DFT results

Calculations on the Ge_{Zr}–C_{O} pair in monoclinic ZrO2 (P2_1/c) (charge -1, spin 1/2, on the O site with 4 Zr at a mean 2.21 Å, about C1 symmetry, nucleus: Zr with 6 O at 2.05 to 2.30 Å and 1 C at 2.37 Å, 2.37 Å from the atom with the most spin) with r²SCAN on HSE06 geometries (remark: this charge is never the stable one; the isotropic part is numerically unsure by about 3 MHz; the isotropic part lacks core polarization; in a test radical the isotropic part was over 25% off the all-electron value) yield an isotropic ⁹¹Zr HFCC of -59.9 MHz.
Calculations on the Ti_{Hf}–La_{Hf} pair in Hf1 O4 Zr1 (Pc) (polar orthorhombic phase, Hf and Zr in alternate (001) planes, charge 0, spin 1/2, about C1 symmetry, nucleus: Zr with 7 O at 2.03 to 2.24 Å, 3.21 Å from the atom with the most spin) with HSE (remark: hardly checked against measurements for such a metal; a lower, rearranged state exists; the isotropic part is numerically unsure by about 3 MHz; the isotropic part lacks core polarization) yield an isotropic ⁹¹Zr HFCC of 3.47 MHz.